Simulation summary

harmonic transition-state theory on r2SCAN+rVV10//rev-vdW-DF2 predicts that the surface reaction RhCl(PF3)2(ads) + Al(ads) → Rh(PF3)2(ads) + AlCl(ads) on Rh(211) (remark: the same calculation in rev-vdW-DF2 missed its lab check on barriers; a bond is so stretched that an adsorbate may be little more than its pieces; the barrier may be far too high, as the path may not begin at the reactant's lowest pose; only an estimate, as no saddle converged; the slab's lower magnetic state isn't used) has a log10 of the forward reaction rate per site in s⁻¹ at unit coverages and 200 °C of 8.1, a log10 of the forward reaction rate per site in s⁻¹ at unit coverages and 300 °C of 8.9 and a log10 of the forward reaction rate per site in s⁻¹ at unit coverages and 400 °C of 9.4.